DFT results

wurtzite BeS by r2SCAN => density 2.35 g/cm³, energy above competing phases 8 meV/atom, cohesive energy 4.58 eV/atom [experiment: BeS (F-43m): cohesive energy 824 kJ/mol (heats of formation); BeS (cubic, F-43m): density 2.36 g/cm³ (298 K)]